Relaxed structures from a DFT study of the gas-phase oxidative addition Ru(cymene) + SiH2Cl2 → Ru(SiH2Cl)(cymene)Cl; cymene: p-cymene

They can include metastable forms and fragments. Learned potentials proposed many of the starting structures.

A free molecule (10 C, 2 Cl, 16 H, 1 Ru and 1 Si atoms, singlet), relaxed in ωB97X-D3(BJ):
30
pbc="F F F"
Ru -0.848 0.437 0.887
C -3.36 -1.111 -0.704
H -3.631 -1.746 0.151
H -4.015 -0.229 -0.69
H -3.555 -1.674 -1.631
C -1.912 -0.708 -0.638
C -0.946 -1.522 0.014
H -1.28 -2.426 0.527
C 0.453 -1.198 0.016
H 1.152 -1.855 0.533
C 0.89 0.016 -0.532
C 2.322 0.503 -0.446
H 2.254 1.586 -0.251
C 3.02 0.286 -1.796
H 4.038 0.707 -1.775
H 3.1 -0.789 -2.027
H 2.47 0.768 -2.62
C 3.108 -0.117 0.709
H 2.58 0.033 1.662
H 4.096 0.362 0.786
H 3.28 -1.195 0.556
C -0.095 0.886 -1.12
H 0.214 1.877 -1.455
C -1.454 0.517 -1.215
H -2.173 1.209 -1.657
Cl 0.337 2.214 1.936
Si -2.374 1.085 2.301
H -2.303 2.001 3.458
H -1.125 -0.143 2.475
Cl -4.243 0.226 2.546
